DFT results

[r²SCAN] F-doped Σ9 (114)[1-10] symmetric tilt grain boundary of fcc Ir, most stable site, one solute atom per 1.25 nm²: minimum F-Ir distance from the solute = 2.06 Å, Bader partial charge of the F impurity atom = -0.65 e, Voronoi cell volume of the F solute = 16.2 Å^3
[r2SCAN on PBEsol geometries] Ta2N (P-3m1), W randomly substituted for Ta, 12.1 per 100 lattice sites, or 18% of the Ta sites (remark: a cell changed shape, which a film might not allow): approximate percentage of the projected density of states at E_F on Ta atoms = 74 %, approximate percentage of the projected density of states at E_F on N atoms = 7 %, approximate percentage of the projected density of states at E_F on W atoms = 19 %
[detailed balance with unit sticking on optB88-vdW//rev-vdW-DF2] atomic I on Si-terminated PtSi(011) (axes b < a < c) (remark: the same calculation in rev-vdW-DF2 missed its lab check on binding energies): log10 of the thermal desorption rate constant k_des in s⁻¹ at 200 °C = -14.6, log10 of the thermal desorption rate constant k_des in s⁻¹ at 300 °C = -9.6, log10 of the thermal desorption rate constant k_des in s⁻¹ at 400 °C = -6.1
[RPBE//rev-vdW-DF2] surface reaction SiHN(CH3)2_ads → N(CH3)2_ads + SiH_ads over W(110): E_TS − E_IS, with the adsorbed reactant as initial state = 0.18 eV
[RPBE] Ru self-diffusion along the Σ13 (31-40)[0001] symmetric tilt grain boundary in hcp Ru (remark: the same calculation in r2SCAN missed its lab check; may depend on the cell's width): E_m of the Ru self-interstitial along [5-720] = 0.85 eV
[HSE06 on r2SCAN+rVV10 geometries] 5-layer stack of BN in Ab Ca Ac Ca Ac stacking, sites lettered from the bottom, anions in capitals (remark: not checked against measurements): ⟨φ⟩_2 − ⟨φ⟩_1 (layer averages of the electrostatic potential at the atoms, numbered from the lowest layer) = -89.0 mV, ⟨φ⟩_3 − ⟨φ⟩_2 (layer averages of the electrostatic potential at the atoms, numbered from the lowest layer) = -0.6 mV, ⟨φ⟩_4 − ⟨φ⟩_3 (layer averages of the electrostatic potential at the atoms, numbered from the lowest layer) = -0.7 mV, ⟨φ⟩_5 − ⟨φ⟩_4 (layer averages of the electrostatic potential at the atoms, numbered from the lowest layer) = -22.2 mV
[LAK on r2SCAN geometries] amorphous InZnO_x (In/Zn = 1/1), O atom (bonded to 2 In and 2 Zn at 1.93 to 2.15 Å), defect-free, quenched sample 3 (remark: such values missed their lab check; a learned potential made the glass): ¹⁷O quadrupole coupling C_Q (eQV_zz/h) = 2.58 MHz
[LAK on r2SCAN geometries] low-density amorphous InGaZnO4 (5.53 g/cm³), O atom (bonded to 1 In and 2 Zn; 3.62 Å from the defect) at interstitial H (charge +1; as a hydroxyl; nearest metals Zn at 2.4 Å, Zn at 2.5 Å, Zn at 2.7 Å, In at 3.1 Å and Ga at 3.4 Å) (remark: such values missed their lab check; a learned potential made the glass; includes a lasting rearrangement of the glass): ¹⁷O quadrupole coupling C_Q (eQV_zz/h) = 5.08 MHz
[GGA-PBEsol] B/Y co-substituted wurtzite AlN with cation-site fractions of 16.7% B and 16.7% Y, stress-free, one quasi-random Al32B8Y8N48 cell, single domain (remark: not checked against measurements): piezoelectric tensor component e33 = 1.98 C m⁻², piezoelectric tensor component e31 = -0.49 C m⁻², piezoelectric tensor component e15 = -0.37 C m⁻², effective piezoelectric stress coefficient e31,f of a clamped film = -1.30 C m⁻²
[HSE] low quartz (SiO2), Mg–Sn defect pair (Mg_{Si}–Sn_{Si}), net spin 1 μB at charge +1 and 0 μB at charge 0 (remark: it has rearranged away from the named sites; the same atoms are lower as another defect): generalized coordinate change ΔQ, charge states +1/0 = 4.48 amu^½ Å, maximum atomic displacement between charge states +1 and 0 = 0.55 Å
[r2SCAN+rVV10] porous OSG (SiCOH) network of composition Si27C18O45H54 with three Si atoms for every two methyl groups, one CO molecule, at one cell's lowest site, centred 2.65 Å from the nearest atom of the undisturbed glass, closest contact O to H 2.78 Å, at rest (remark: the glass is a bond-switching model): net molecular charge (Bader) = 0.00 e, molecular bond length = 1.136 Å, displacement of the most displaced atom of the amorphous host = 0.23 Å, energy cost of deforming the glass = 0.01 eV
[optB88-vdW//rev-vdW-DF2] AlH(CH3)2* → Al(CH3)2* + H* step on the Al-terminated γ-TiAl(110) slab (remark: the same calculation in rev-vdW-DF2 missed its lab check; further bonds break past the saddle): E_TS − E_IS, with the adsorbed reactant as initial state = 0.04 eV, E_TS − E(gas-phase reactant) = -1.45 eV
[B3LYP-D4/C-PCM with no outer waters] [MoO2(H2PO4)2(H2O)2] in water, distorted octahedral, singlet, ligand bound by 2 phosphoryl O, protonated at phosphoryl O ×4; ligand, in any protonation state: phosphate: shortest bond length from Mo to the ligand's phosphoryl O = 1.963 Å, longest bond length from Mo to the ligand's phosphoryl O = 1.974 Å, d(Mo–O_oxo) = 1.691 Å, shortest Mo–OH2 bond length = 2.304 Å, largest Mo–O_w bond distance = 2.433 Å
[rev-vdW-DF2//r2SCAN+rVV10] Ge(111)-H surface, reaction GeH2(g) + H* → GeH3* (insertion in a surface bond) at a surface Ge atom, 1.25 nm² cell (remark: not checked against measurements; a barrierless path may exist): surface reaction barrier from the adsorbed reactant, E_act = 0.04 eV, transition state energy with respect to the isolated reactants = -0.71 eV, reverse barrier = 1.42 eV
[r2SCAN + a Boltzmann size-effect model] tetragonal Mo5Si3 (I4/mcm), (001) top surface, current in that plane and perpendicular to [100], single crystal with fully diffuse surfaces (remark: not checked against measurements; its bulk resistivity comes from a calculation that missed its lab check): square-wire resistivity at 295 K and 5 nm linewidth = 73.2 micro-ohm cm, square-wire resistivity at 295 K and 10 nm linewidth = 55.5 micro-ohm cm, square-wire resistivity at 295 K and 20 nm linewidth = 47.1 micro-ohm cm
[PBEsol on HSE06 geometries] wurtzite GaN (P63mc), Mn-for-Ga substitution (Mn_{Ga}), charge -1, spin 5/2, about C3v symmetry, nucleus: N with 3 Ga at 1.90 to 1.91 Å and 1 Mn at 2.08 Å, 2.08 Å from the atom with the most spin: isotropic ¹⁴N hfcc = 1.22 MHz, ¹⁴N dipolar HFCC A_dip (A∥ = A_iso + 2A_dip) = 0.37 MHz, e²Qq/h (¹⁴N) = -1.35 MHz, Voronoi atomic spin population ρ = 0.091 electrons
[HISS] substitutional N at the O site in a-InGaZnO with In:Ga:Zn = 2:1:1, at an O site originally bonded to Ga at 1.83 Å, Ga at 1.84 Å, Zn at 2.03 Å, Fermi level at the conduction band minimum, against ½N2 and ½O2 (remark: a learned potential made the glass; not checked against measurements, and a related check on crystals missed; one site in one model): energy of formation for charge state +1 = 6.17 eV, energy of formation for charge state -1 = 3.72 eV
[optB88-vdW//rev-vdW-DF2] splitting of CH3NC(CH2)NCH2* into CH3NC(CH2)N* and CH2* on the NiSi2(111) surface with silicon as the outermost layer (remark: not checked against measurements): ΔE_r (each adsorbed species calculated separately) = 0.11 eV
[PBE0-D3(BJ)/SMD//B3LYP-D4] formation of ZrF3(OOH) and Zr(OH)3(NH2) from H2O2 and Zr(OH)3(NHZrF3) in aqueous solution, undissociated molecules at 1 mol/L in pure water, no explicit solvent (remark: checked against only a few measurements): Gibbs free energy of reaction at 25 °C = -61.2 kJ/mol
[RPBE] a single Mo adatom on Mo(110) with Pd in a quarter of its top layer (remark: the same calculation in r2SCAN+rVV10 missed its lab check on metal adatoms; the added element's arrangement is assumed): ΔE_ads from the free atom (negative = exothermic) = -4.658 eV
[ωB97M-V//r2SCAN+rVV10] fluorinated β-Ga2O3(010), with 11.6 F per nm², reaction Ga* + 3 F* + 2 CH3COOH(g) → Ga vacancy + GaF(CH3COO)2(g) + 2 HF(g) at a top Ga atom (originally bonded to 3 F and 2 O), 1.37 nm² cell (remark: r2SCAN+rVV10 missed its lab check on which materials etch; the surface is metastable, as it has a lower form): net reaction energy per atom removed = 4.19 eV
[r2SCAN molecular dynamics] Si3N4, lattice Si atom given an initial recoil energy, β-Si3N4 structure, bonded to 4 N, 182-atom cell at 0 K, kicked along [-0.11 -0.13 0.24 1], 23° from pointing at a bonded neighbour, on a line that passes 0.7 Å from the N atom 1.6 Å ahead, one trajectory after a recoil of 56.3 eV: potential energy relative to the perfect crystal at 36.29 fs = 38.92 eV, potential energy relative to the perfect crystal at 54.89 fs = 41.85 eV, potential energy relative to the perfect crystal at 83.69 fs = 32.43 eV, potential energy relative to the perfect crystal at 123.56 fs = 29.76 eV, potential energy relative to the perfect crystal at 184.13 fs = 26.19 eV, potential energy relative to the perfect crystal at 275.3 fs = 23.40 eV
[r2SCAN-D4//ωB97X-D3(BJ)] gas-phase reaction WF6 + SiCl(OSiH3)3 → WClF5 + SiF(OSiH3)3, second reactant: a molecular model of a chloride; surface modeled: silica (remark: not checked against measurements): enthalpy of activation at 298 K (singlet pathway, from separated reactants) = 113.9 kJ/mol
[RPBE//r2SCAN+rVV10] (110) surface of α-PdCl2, reaction Pd* + 2 Cl* + Hacac(g) → Pd vacancy + PdCl(acac)(g) + HCl(g) at a top Pd atom (originally bonded to 4 Cl), 1.55 nm² cell (remark: r2SCAN+rVV10 missed its lab check on which materials etch): net reaction energy per atom removed = 2.03 eV
[HSE06 ΔSCF on r2SCAN+rVV10 geometries] fluorinated wurtzite ZnO(10-10), with 11.9 F per nm², Cl atom (in Cl3Hf; bonded to Hf, and to 2 Zn of the surface) of reacted HfCl4 (split into Cl3Hf (on F, O and Zn) and Cl (on Zn)), coverage 0.75 per nm² (remark: its lab check passed, but had no case like this; the surface is metastable, as it has a lower form; other products may be lower): Cl 2p3/2 BE (vs. E_vac of the adsorbate-free surface, one-point calibration to experiment) = 206.16 eV
[r2SCAN+rVV10] (110) SrTiO3/BaTiO3 perovskite SL, 2 and 2 cation planes in turn, stress-free, space group Pc, pseudocubic axes a ≤ b (remark: this method missed its lab check; the cell is polar, so this may be a frozen ferroelectric's response; omits the quantum motion that keeps real SrTiO3 non-polar): soft-mode wavenumber along a = 123 1/cm, soft-mode frequency (E ∥ b) = 123 1/cm, ω_soft (E ∥ c) = 118 1/cm, soft-mode dielectric strength normalised to the sum over all polar phonons (E ∥ a) = 0.12, soft-mode share of the b-axis lattice permittivity = 0.12, relative contribution of the soft mode to the lattice dielectric constant along c = 0.54
[r2SCAN+rVV10] one adsorbed Ru atom on an Ag(111) substrate (remark: this method missed its lab check on metal adatoms): ΔE_ads from the free atom (negative = exothermic) = -2.679 eV
[r2SCAN+rVV10//rev-vdW-DF2] the reaction SiHF* → SiF* + H* on Rh(211) (remark: not checked against measurements; the slab's lower magnetic state isn't used): ΔE_r (each adsorbed species calculated separately) = -1.21 eV
[ωB97M-V/C-PCM//B3LYP-D4] acid-assisted hydrolytic rupture of the Si–F bond in SiH2(SiH3)–F (a cluster mimicking halogen-etched silicon) by the H3O⁺ ion in aqueous media, 3 further explicit waters, etchant at 1 mol/L, associative path (remark: this method missed its lab check; probably too high, as the hydronium must stay beside the bond): activation free energy at 25 °C (largest rise from the reactants or any earlier minimum) = 77.5 kJ/mol, per-bond log10 TST rate (rate in s⁻¹) for 1 M etchant at T = 25 °C = -0.8
[ωB97M-V//ωB97X-D3(BJ)] gas-phase dissociative ionization e⁻ + MoCp(CO)(NO) → MoCp(NO)⁺ + CO + 2 e⁻ (remark: not checked against measurements; the double hybrid and the other functionals disagree; spin-contaminated): thermochemical onset at 0 K = 8.32 eV
[rev-vdW-DF2] the reaction SiCl* + H* → HCl* + Si* on Si-terminated TaSi2(10-12) (remark: this method missed its lab check): ΔE‡ from the separately adsorbed reactants = 1.78 eV
[r2SCAN ΔSCF on r2SCAN+rVV10 geometries] amorphous Al2O3 surface at a coverage of 7.2 OH per nm², Nb atom (bonded to 5 Cl, and to O of the surface) of intact adsorbed NbCl5, coverage 0.90 per nm² (remark: not checked against measurements; one small patch, and a learned potential made the glass; the surface is metastable, as it has a lower form; less sure for a transition metal in a compound): Nb 3d5/2 binding-energy shift excluding final-state relaxation, relative to Nb coordinated to 5 Cl in gaseous NbCl5 = -0.60 eV